DFT results

InGaZnO4 (amorphous), In atom (with a share of the trapped electrons; neighbours O at 2.09, 2.10, 2.23 and 2.37 Å; nearest metal In at 2.81 Å; 1.96 Å from the defect) at an O vacancy (charge 0; the missing O was bonded to 2 In and 1 Zn; nearest metals In at 1.7 Å, In at 2.0 Å, Zn at 2.6 Å, Ga at 3.4 Å and Ga at 3.7 Å) | DFT-r2SCAN (remark: such values missed their lab check, which had only other elements; a learned potential made the glass; the sign means little, as η is near 1) | ¹¹⁵In C_Q: 159 MHz | electric-field-gradient (EFG) asymmetry η: 0.95
In2O3 (amorphous), In atom (bonded to 6 O at 2.09 to 2.27 Å), melt-quench model no. 4, without defects | DFT-r2SCAN (remark: such values missed their lab check, which had only other elements; a learned potential made the glass) | ¹¹⁵In C_Q: 178 MHz | electric-field-gradient (EFG) asymmetry η: 0.06